r²SCAN predicts that hydrogen interstitial defect in a-In-Ti-O, In/Ti = 5/1 (simulation cell of 155 atoms, sample ID 4, Fermi level at the conduction band bottom, energies vs. ½H₂) (remark: a learned potential made the glass; the activation energy is too high, to judge by measurements on In-Ga-Zn oxides) has a lowest formation energy plus long-range migration barrier (charge +1) of 0.22 eV. HSE gives hydrogen interstitial defect in a-In-Ga-O, In/Ga = 3/1 (simulation cell of 180 atoms, sample ID 7, Fermi level at the conduction band bottom, energies vs. ½H₂) (remark: a learned potential made the glass; the activation energy is too high, to judge by measurements) a lowest formation energy plus long-range migration barrier (charge +1) of -0.04 eV. r²SCAN predicts that H interstitial in amorphous In-Ga-Zn-O (In:Ga:Zn = 3:2:1) (simulation cell of 174 atoms, sample ID 1, Fermi level at the conduction band bottom, energies vs. ½H₂) (remark: a learned potential made the glass; the activation energy is too high, to judge by measurements) has a lowest formation energy plus long-range migration barrier (charge +1) of -0.07 eV. HSE predicts that H interstitial in amorphous In-Ga-Zn-O (In:Ga:Zn = 10:1:1) (simulation cell of 177 atoms, sample ID 1, Fermi level at the conduction band bottom, energies vs. ½H₂) (remark: a learned potential made the glass; the activation energy is too high, to judge by measurements) has a lowest formation energy plus long-range migration barrier (charge +1) of -0.19 eV.